Calculated properties

TaNbAu3 in Cmcm by HSE12s => density of states within about 0.2 eV of the Fermi level 0.498 states/eV per atom
SnPbGe3Si3 in Pm by DFT-r2SCAN => volume 24.9 Å³ per atom
Ga4S4TeSe in Imm2 by MACE-MPA-0+D3(BJ) (machine-learned potential) => volume 25.0 Å³ per atom
Cd4Co in I4/m, ε_biax = +2.25% in the (001) plane by DFT-r2SCAN (remark: doubtful) => lowest optical phonon at the zone centre (negative if imaginary) 14.56 cm⁻¹
ordered Zr0.5Ti1.5N in Imma, at a pressure of 2 GPa by DFT-r2SCAN => calculated band gap 0.00 eV
NaHg2GaS4 in I-42m by PET-OMat-S (machine-learned potential) => lowest optical phonon at the zone centre (negative if imaginary) 18.81 cm⁻¹
In2Ga4N3Sb3 in P3m1 by PET-OMat-S (machine-learned potential) => bulk modulus 60 GPa
Mg2SiGeAs4 in I-4 by SG4 => lowest optical phonon at the zone centre (negative if imaginary) 61.25 cm⁻¹
InGaPSb in P3m1, ε_biax = -3% in the (0001) plane by DFT-r2SCAN => lattice constant a 4.098 Å, lattice constant c 7.200 Å, density 5.349 g/cm³, mean distance to the nearest neighbour 2.530 Å, shortest distance from In to its first shell of neighbours 2.542 Å, longest distance from In to its first shell of neighbours 2.710 Å
Cs2H2FI3 in Fmm2 by DFT (LDA) => formation energy -1.43 eV per atom
beta-copper(I) tetraiodomercurate(II) in I-42m, uniaxial ε_[001] = +3%, ε⊥ = 0 by GFN1-xTB (tight binding) => lowest optical phonon at the zone centre (negative if imaginary) 53.74 cm⁻¹
SrV2PdO8 in P-3 by r2SCAN+D3(BJ)-ATM => lowest optical phonon at the zone centre (negative if imaginary) 64.42 cm⁻¹, mean electronic relative permittivity 5.421, long-wavelength refractive index (mean over directions) 2.328, birefringence (extraordinary less ordinary index) -0.229
MoNi2Ga in P4/mmm by BEEF-vdW (remark: doubtful) => mean Fermi velocity 3.305 10⁵ m/s
Mo3Mn3Ir3Si2Ge in Imm2 by DFT-PBEsol => volume 13.3 Å³ per atom
LiY2AuO2Te2 in P-4m2 by DFT-PBEsol => bulk modulus 75 GPa
ordered AlAs0.6Sb0.4 in Imm2, ε_biax = +2% in the (001) plane by DFT-r2SCAN => volume 25.9 Å³ per atom
InAl2P3 in I-4m2, at 2 GPa by DFT-r2SCAN => calculated smallest direct gap 2.095 eV
BeHg2ZnTe4 in R3m, ε_biax = -1.2% in the (10-10) plane by GW (G0W0@r2SCAN) => calculated band gap 0.88 eV
Y2SiS in P4/mmm by HSEsol => calculated band gap 0.00 eV
TiTaC2 in R3m by DFT-r2SCAN => formation energy -0.70 eV per atom
YHCl2 in P63/mmc by rVV10 => elastic constant C13 10.00 GPa, elastic constant C33 33.23 GPa, elastic constant C44 8.17 GPa, Poisson's ratio (Hill average) 0.251
Ba2MgZnGe2 in P-4m2 by DFT (LDA) => density of states within about 0.4 eV of the Fermi level 0.200 states/eV per atom, energy of mixing from BaMgGe and BaZnGe in the P4/nmm structure 9.161 meV/atom
ordered Sn0.1Si0.4Ge0.5 in R3m by PET-MAD-S 1.6 (machine-learned potential) => elastic constant C44 36.12 GPa, Poisson's ratio (Hill average) 0.260, Vickers hardness (empirical estimate) 6.197 GPa, longitudinal speed of sound in a polycrystal 5.401 km/s, transverse speed of sound in a polycrystal 3.077 km/s, elastic Debye temperature 359.3 K
Sn3Pt2S8Se2 in P3m1, -0.5% [11-20] uniaxial strain by DD-r2SCANH => calculated band gap 1.22 eV
BaPtAu4 in Cmmm, at 1 GPa by SCAN+rVV10 => density of states within about 0.2 eV of the Fermi level 0.272 states/eV per atom
Ta2WMoP4 in P3m1 by DFT-PBEsol (remark: without LO-TO splitting) => highest zone-center phonon 445 cm⁻¹
rutile tungsten dioxide, ε_biax = -1% in the (100) plane by DFT-HSE06 => density of states within about 0.2 eV of the Fermi level 0.204 states/eV per atom
zinc selenide (ZnSe), +2.25% [110] uniaxial strain by mBEEF => energy relative to the unstrained cell 1.267 meV/atom, uniaxial stress, positive in tension 1.794 GPa
WSiC2 in R3m by DFT-PBEsol => resistivity times mean free path, ρλ (mean over directions) 15.73 10⁻¹⁶ Ω m², resistivity times mean free path, ρλ (in the basal plane) 13.57 10⁻¹⁶ Ω m², resistivity times mean free path, ρλ (along c) 23.05 10⁻¹⁶ Ω m², Poisson's ratio (Hill average) 0.289, longitudinal speed of sound in a polycrystal 6.740 km/s, transverse speed of sound in a polycrystal 3.674 km/s
Ca3MoO6 in C2/m by MACE-MPA-0 (machine-learned potential) => bulk modulus 107 GPa
KNaCu2Br4 in I222 by DFT-r2SCAN (remark: doubtful: two programs disagree under PBEsol) => lattice constant c 8.266 Å
NbCuNi6 in Cmmm, -3% biaxial strain parallel to (001), zero out-of-plane strain by DFT-PBEsol => density of states within about 0.2 eV of the Fermi level 0.940 states/eV per atom, energy relative to the unstrained cell 34.76 meV/atom, mean in-plane stress, positive in tension -17.92 GPa